compound  method  nearest-neighbour distance to Mg at the saddle point for the most facile hop [Å]  height above the topmost atom of the clean surface at the saddle point of the lowest-barrier hop [Å]  magnitude of the adatom's Hirshfeld spin moment at the transition state of the lowest-barrier hop [Bohr magnetons]
a single Ag adatom on Mg(0001)  r2SCAN+rVV10  2.60  1.70  0.00